DFT results

ordered Hf0.5Zr0.5O2 (space group Pc, #7), pair made of a missing oxygen atom and tungsten substituting for hafnium, polar orthorhombic phase, Hf and Zr in alternate (001) planes, charge -1, spin 1/2, on the O site with 1 Hf and 2 Zr at a mean 2.11 Å, about C1 symmetry, nucleus: Zr with 6 O at 2.02 to 2.27 Å, 3.1 Å from the atom with the most spin | DFT-HSE06 (remark: hardly checked against measurements for such a metal; this charge is never the stable one; the ground state is unsure; the isotropic part is numerically unsure by about 3 MHz; the isotropic part lacks core polarization) | isotropic ⁹¹Zr HFCC: 3.96 MHz
monoclinic zirconia, pair made of nitrogen substituting for oxygen and magnesium substituting for zirconium, charge +2, spin 1/2, on the O site with 3 Zr at a mean 2.09 Å, about C1 symmetry, nucleus: Zr with 7 O at 2.09 to 2.28 Å, 3.31 Å from the atom with the most spin | r²SCAN on HSE06 geometries (remark: the isotropic part is numerically unsure by about 3 MHz; the isotropic part lacks core polarization; in a test radical the isotropic part was over 25% off the all-electron value) | isotropic ⁹¹Zr HFCC: -16.5 MHz